With rVV10, we obtain for the iron iodide FeI2 [C2/m] a mean distance from the Fe site to its 6 nearest neighbours of 2.840 Å.
Calculations on GeO4Zr [R-3m] ([1-100], [0001] shear strain component = +2.4%) with DFT (LDA) yield an energy relative to the unstrained cell of 0.654 meV/atom and a shear stress of 0.343 GPa.
With DFT-PBEsol, we obtain for AlGaPSb [P3m1] ((0001)-plane biaxial strain: +2%) a strain normal to the (0001) plane of -0.855 %.
Calculations on half-Heusler PdSbSc [F-43m] ((110)-plane biaxial strain: +1.5%) with DFT-PBEsol yield a volume of 21.1 Å³ per atom.